Calculated properties

* W3MoN4 (Pmn21), (010) surface, 11.4 Å film: r2SCAN ⟨d_NN⟩ 2.129 angstrom, extent of the slab's atomic coordinates along the surface normal 9.852 angstrom, min. internuclear distance 2.072 angstrom
* CsFeI3 (C2/m, no. 12): r2SCAN (remark: doubtful) average electron effective mass 3.91 m₀
* A15 triniobium germanide (Pm-3n, no. 223), vanadium substitutional on niobium, site fraction 1/24: PBEsol ΔE_sub 0.15 eV
* Cu3AsSe4 (I-42m, no. 121), W_Cu defect (site 2 of 2), site fraction 1/12: vdW-DF3-opt2 ΔE_sub 0.96 eV
* SrMgAg, (100)-cut slab, thickness ≈ 9 Å, indices referred to the ordered cell: r2SCAN theoretical E_gap 0.00 eV
* BaAg4As2 (P42/mnm), (001) surface, 10.7 Å film: r2SCAN surface energy 0.72 J m-2
* Ni3Sn2Sb (100) surface (Cmcm, no. 63), slab thickness = 11.8 Å: PBEsol DOS within ~0.2 eV of E_F 0.619 states/eV per atom
* Fe9Al2In10 (C2, no. 5): HSE06 theoretical E_gap 0.00 eV
* MgMn2F6 (R-3, no. 148): PBEsol+SOC net spin moment 1.11 μB/atom
* Au4ZnGe (Fddd), neutral Au-on-Zn antisite, 36-atom cell: HSE06 DOS within ~0.4 eV of E_F 0.307 states/eV per atom
* K2PuCl6 (C2/m): PBEsol maximum spin magnetic moment on a single atom 3.951 μ_B
* MnIr2Co (P4/mmm), Fe substituting for Mn, 1 in 8: r2SCAN (remark: doubtful: the cells may be in different spin or electronic states, so their differences needn't come from the stated change) a 3.830 angstrom, unit-cell edge length c 3.571 angstrom, mean distance between the dopant and its 12 nearest neighbours 2.648 angstrom, volume change per atom -1.530 %
* Ti4BTe2 (I4/m, no. 87): r2SCAN DOS within ~0.4 eV of E_F 0.807 states/eV per atom
* ScFeCo2Sb2 (010) surface (Pmn2_1, no. 31), slab thickness = 8.2 Å: r2SCAN DOS within ~0.2 eV of E_F 0.554 states/eV per atom, DOS spin polarization near E_F 4.76 %, maximum spin magnetic moment on a single atom 3.090 μ_B
* Mg2ScAu4Al (R-3m), neutral Sc vacancy, 32-atom cell, from the pure elements: r2SCAN ΔE_f 2.39 eV
* SrNiF4 (Cmc2_1, no. 36): HISS (remark: not the ground state) maximum spin magnetic moment on a single atom 1.816 μ_B
* Li2WF6 (P-31m, no. 162), O_i^0 defect, simulation box of 27 atoms: PBEsol DOS within ~0.4 eV of E_F 0.589 states/eV per atom
* BaMg2Au (001) surface (Cmcm, no. 63), slab thickness = 12.6 Å: HSE06 theoretical E_gap 0.00 eV
* Ba2PdZn3Ga4 (P-4m2, no. 115), Pd_Zn^0 defect (4-fold site), simulation box of 30 atoms: PBEsol DOS within ~0.4 eV of E_F 0.501 states/eV per atom
* Sr10Bi4O3 (I4/mmm), neutral Sr vacancy (site 2 of 4), 34-atom cell: HSE12s (remark: doubtful) DOS within ~0.4 eV of E_F 0.277 states/eV per atom
* ordered Sn0.5Ge0.5Se0.75Te0.25 (Pm, no. 6), Bi_Te defect (3-fold site), site fraction 1/4: rVV10 ΔE_sub 1.23 eV
* Al5AsSb4 (I-4), neutral H interstitial, 40-atom cell: r2SCAN+D4 theoretical width of the largest electronic gap close to E_F 0.849 eV, theoretical energy gap between occupied and unoccupied states 0.372 eV
* InGaAl3P5 (R3m), (11-20) surface, 5.9 Å film: LDA theoretical E_gap 0.47 eV
* Zn3SSeTe (100) surface (Imm2, no. 44), slab thickness = 8.1 Å: r2SCAN EA 3.53 eV